Simulation summary

Formula & Space group & Case & Functional & Remark & Result \\
\hline
Ba$_{2}$PdGa$_{2}$ & - & (001) slab, approximately 11 Å thick, indexed in the ordered unit cell, with In on the outermost Ga sites & r²SCAN & - & work function 2.7 eV \\
Ag5Sn2 & P-1 & Zn substituting for Ag (next to 8 Ag and 4 Sn), 1 in 20 & HSE & - & substitution energy 0.1 eV \\
ordered PtS$_{0.25}$Se$_{1.25}$Te$_{0.5}$ & P3m1, #156 & - & LDA & - & density of states within about 0.4 eV of the Fermi level 0.330 states/eV per atom \\
MgAg$_{2}$SnTe$_{4}$ & I$\bar{4}$2m, #121 & - & SevenNet-l3i5 (machine-learned potential) & - & volume 34 Å³/atom \\
Ti$_{5}$MoC$_{6}$ & C2/m, #12 & (010) surface, slab thickness = 13.7 Å & r²SCAN & - & work function 3.5 eV \\
ordered Hf$_{0.5}$Zr$_{0.5}$SnSe$_{4}$ & P$\bar{1}$, #2 & - & optB86b-vdW & - & density of states within about 0.4 eV of the Fermi level 0.312 states/eV per atom \\
MoVSe$_{4}$ & P$\bar{3}$m1, #164 & indium on the vanadium site (In$_{\mathrm{V}}$), substitution level 1/6 & HSE06+D3(BJ) & - & net spin moment of the cell 5.833 μB; largest spin moment on one atom 1.350 μB \\
spinel Mg$_{2}$VO$_{4}$ & - & chlorine on the oxygen site (Cl$_{\mathrm{O}}$), x_Cl = 12.5% & r²SCAN & doubtful: the run may have ended in a false, metastable or unconverged electronic or spin state & density of states within about 0.4 eV of the Fermi level 0.340 states/eV per atom; largest spin moment on one atom 1.430 μB \\